Calculations on Br substituting for I in a sheet of Ca2MnI6 (1 in 24) with r²SCAN yield a VBM depth below vacuum of 6.5 eV.

Calculations on the (010) surface plane of Ti2HgBr4 [C2/m] (5.2 Å thick film) with HSE (remark: doubtful: it includes the strain energy of another functional's geometry) yield a surface energy σ of 0.1 J m-2.

With HISS+SOC, we obtain for the (001) surface plane of Lu2ZrO5 [Cmcm] (10.7 Å thick film) a VBM depth below vacuum of 6.1 eV.

Calculations on Pt5Te [C2/m] with GGA-PBEsol yield a DOS within ~0.4 eV of EF of 0.877 states/eV per atom, an isotropic shear modulus μ (Hill approximation) of 37.90 GPa, a Young's modulus E in the Hill approximation of 107.7 GPa, a maximum phonon frequency at Γ (simulation cell) of 161.6 1/cm, a Poisson's ratio νH in the Hill approximation of 0.421 and a speed of sound (longitudinal, polycrystalline) of 3.842 km/s.

Calculations on Cd3S2Te [Imm2] with r²SCAN yield an average volume per atom of 28 Å^3/atom.

With HSE06+D3, we obtain for Ga2TeS [P2/m] an average distance between S and its 3 nearest neighbours of 2.367 Å.

With GGA-PBEsol, we obtain for a neutral vacant Co site (site 4 of 4) in Hf3Co8Cu [R3m] (simulation box of 36 atoms) a mean outward relaxation of the nearest neighbours around the defect of -0.024 Å and a max. displacement of host atoms of 0.085 Å.

With r²SCAN, we obtain for the (110) surface plane of RbAgC2 [P4/mmm] (18.9 Å thick film) a surface energy σ of 0.2 J m-2.

With r2SCAN+rVV10, we obtain for NiAgIn2 [Imm2] a heat of formation of -0.1 eV per atom.

Calculations on Au substituting for Ti (15-fold site) in Ti5Ge3 [P63/mcm] (1 in 20) with vdW-DF-cx (remark: doubtful: it includes the strain energy of another functional's geometry) yield an energy of substitution of 1.3 eV.

With MS0, we obtain for the (010) surface plane of Ag2SiTe3 [Cc] (13.3 Å thick film) a calculated E_gap of 0.9 eV.

With GGA-PBEsol, we obtain for a neutral vacant O site (next to 2 Cd and 2 Zn) in CdZnO2 [Cmmm] (vs. pure elements, 32 atoms/cell) a ΔEf of 2.6 eV.

Calculations on a neutral Sc antisite on the Mg site in MgScCrS4 [Imma] (simulation box of 28 atoms) with GGA-PBEsol (remark: doubtful: the moment doesn't fit the electron count, so bands are partly filled on this k-mesh) yield a M_tot per cell of 12.56 μ_B and a largest local magnetic moment (spin contribution) of 2.863 μ_B.

Calculations on Ga3Al2P2Sb3 [Cm] with GGA-PBEsol yield a heat of formation of -0.2 eV per atom.

Calculations on LaPdCuGa [R3m] with r²SCAN yield a DOS within ~0.2 eV of EF of 0.629 states/eV per atom and a ⟨vF⟩ of 4.503 10⁵ m/s.

With LDA, we obtain for S incorporated on the Se sublattice in BeSe [P-3m1] (1 out of 18) (remark: doubtful: it includes the strain energy of another functional's geometry) an energy of substitution of -0.7 eV.